| Compound | Case | Method | Remark | Forward barrier Ea,fwd, referenced to the adsorbed reactant [eV] |
|---|---|---|---|---|
| reaction Co(tmeda)Cl2* → Co(CH3N(CH2)CH2CH2N(CH3)CH3)Cl2* + H* on Co/Si-terminated CoSi(100) precovered with 14.1 Si per nm² | 1.56 nm² cell, tmeda: tetramethylethylenediamine | rev-vdW-DF2 | this method missed its lab check on clean surfaces' barriers; the surface itself rearranges; an adsorbed state may be short-lived | 1.72 |